formula; space group; theory; elastic constant C44 [GPa]; largest spin moment on one atom [μB]; Poisson's ratio (Hill average); longitudinal speed of sound in a polycrystal [km/s]; transverse speed of sound in a polycrystal [km/s]; elastic Debye temperature [K]
Bi1 Ga1 Ni2 O6; R3, #146; DFT (r2SCAN); 68.13; 1.548; 0.314; 5.848; 3.045; 461.7